Crystal & Space group & Case & Functional & Remark & Result \\
\hline
amorphous In-Zn mixed oxide with a molar In-to-Zn ratio of 1:3 & - & defect-free & r2SCAN & such values missed their lab check; a learned potential made the glass & mean absolute ¹⁷O quadrupolar coupling constant C_Q averaged over 7 quenched samples 2.44 MHz; ¹⁷O NMR quadrupolar coupling C_Q (mean absolute value, minimum over 7 melt-quench models) 2.33 MHz; upper end of the range of mean ¹⁷O C_Q magnitudes across 7 quenched samples 2.58 MHz; 1σ spread in mean magnitude of C_Q for ¹⁷O between 7 independently quenched samples 0.11 MHz; mean magnitude of the ⁶⁷Zn nuclear quadrupole coupling constant C_Q, averaged over 7 quenched samples 20.5 MHz; mean size of the quadrupole coupling C_Q of ⁶⁷Zn, lowest of 7 quenched samples 18.9 MHz \\
theta-Al₂O₃ & C2/m & silicon incorporated on the aluminum sublattice neighboring silicon incorporated on the aluminum sublattice (Si_Al–Si_Al), charge +1, spin 1/2, on the Al site with 4 O at a mean 1.77 Å and the Al site with 4 O at a mean 1.77 Å, about Cs symmetry, nucleus: Al with 6 O at 1.86 to 2.06 Å, 3.43 Å from the atom with the most spin, mean of 2 alike & r2SCAN on HSE06 geometries & this charge is never the stable one; the isotropic part lacks core polarization & ²⁷Al isotropic hyperfine coupling constant 21.1 MHz; axial part b of the aluminum-27 hyperfine interaction (A∥ = A_iso + 2b) 1.35 MHz \\
bare monoclinic ZrO2(-111) & - & O atom (in CH3O; bonded to C, and to 2 Zr of the surface) of reacted SiMe3(OMe) (split into C3H9Si (on O) and CH3O (on Zr)), coverage 0.75 per nm² & PBEsol ΔSCF on r2SCAN+rVV10 geometries & not checked against measurements; other products may be lower & core-level O 1s binding-energy shift (relative to O bonded to C and Si in gaseous SiMe3(OMe)) -1.55 eV \\
aqueous cleavage of the Si-O bond of Si(OH)2-O in the ring Si(OH)2O(SiH2O)4 (a cluster model of SiO2) by HF with H3PO4 & - & 3 further explicit waters, etchant at 1 mol/L, its parts already together, associative path & PBE0-D3(BJ)/SMD//B3LYP-D4 & this method missed its lab check & ΔG(separated reactants → reactant complex) at 25 °C 3.5 kJ/mol; free energy of TS1 (Si–F formation with H transfer) relative to the isolated reactants at 25 °C 46.4 kJ/mol; free energy of intermediate 1 (adduct) at 25 °C with respect to the separated reactants 27.7 kJ/mol; G(INT2, adduct) − G(separated reactants) at 25 °C 31.9 kJ/mol; Gibbs free energy of TS3 (Si-O bond cleavage) relative to the separated reactants at 25 °C 39.0 kJ/mol; G(product complex) − G(separated reactants) at 25 °C 5.4 kJ/mol \\
Zn substituting for one Ti atom in the outermost layer of the Si/Ti-terminated C54-TiSi₂(131) surface & - & axes a < b < c & RPBE on rescaled rev-vdW-DF2 geometries & the same calculation in rev-vdW-DF2 missed its lab check on pure metals & Zn_Ti defect formation energy with chemical potentials from solid Zn and solid Ti 1.04 eV; E_seg (vs. equivalent site 4.6 Å deep, negative when this site is preferred) -1.97 eV \\
amorphous InGaZnO_x (In/Ga/Zn molar ratio 1/1/2) & - & Zn atom (bonded to 4 O at 1.90 to 2.06 Å), defect-free, quenched sample 7 & HSE06 on r2SCAN geometries & such values missed their lab check; a learned potential made the glass & ⁶⁷Zn quadrupole coupling constant (C_Q) 22.3 MHz \\
amorphous In-Zn mixed oxide with a molar In-to-Zn ratio of 1:5 & - & O atom (bonded to 4 Zn; 2.27 Å from the defect) at an O vacancy (charge +2; the missing O was bonded to 4 Zn; nearest metals Zn at 2.2 Å, Zn at 2.2 Å, Zn at 2.3 Å, Zn at 2.6 Å and In at 2.9 Å) & LAK on r2SCAN geometries & such values missed their lab check; a learned potential made the glass; the sign means little, as η is near 1 & C_Q(¹⁷O) -1.46 MHz \\
N_O in amorphous In-Ga-Zn-O (In:Ga:Zn = 4:1:1) & - & at an O site originally bonded to In at 2.04 Å, In at 2.09 Å, In at 2.12 Å & DD-PBE0 & a learned potential made the glass; not checked against measurements, and a related check on crystals missed; one site in one model & (+1/-1) defect level below the bottom of the conduction band 0.49 eV \\
SiH₃Cl* → SiH₂Cl* + H* elementary reaction on Si-terminated IrSi ((011) facet, axes b < a < c) with an Cl precoverage of 8.9 per nm² & - & 1.57 nm² cell & harmonic transition-state theory on RPBE//rev-vdW-DF2 & the layer rearranges into a higher form than its reference, and a lower one may exist; the saddle has no imaginary mode on a rigid slab; DFT didn't follow the whole path & log10 of the reverse rate constant in s⁻¹ at 300 °C, per site at unit coverages 0.1 \\
In_Se point defect in suspended monolayer 1T-PtSe₂ & - & - & HSE06 & - & thermodynamically stable charge state with the Fermi level at mid-gap 0.00 e; maximum stable defect charge q_max 1 e; lowest accessible stable charge state q -1 e \\
surface decomposition of SiH₂Br₂* to SiHBr₂* + H* on the Si termination of Mo₅Si₃(110) & - & - & harmonic transition-state theory on r2SCAN+rVV10//rev-vdW-DF2 & the same calculation in rev-vdW-DF2 missed its lab check on barriers; it probably has a faster way to split; no saddle was found on the path & 200 °C forward rate constant, log10(k/s⁻¹) 13.0; 300 °C forward rate constant, log10(k/s⁻¹) 13.0; 400 °C forward rate constant, log10(k/s⁻¹) 13.1; log10 of the reverse rate constant in s⁻¹ at 300 °C, per site at unit coverages 6.4; base-10 logarithm of the reactive sticking coefficient at 300 °C 0.0 \\
CH3 adsorbed on Ru/Si-terminated CsCl-type RuSi(110) precovered with 8.2 CH3 per nm² & - & 0.97 nm² cell & RPBE//rev-vdW-DF2 & the same calculation in rev-vdW-DF2 missed its lab check on clean surfaces; the surface itself rearranges; the layer rearranges into a higher form than its reference, and a lower one may exist & adsorption energy ΔE_ads (exothermic negative) -0.04 eV; change in adsorption energy relative to the clean surface (positive = weaker binding) 1.29 eV \\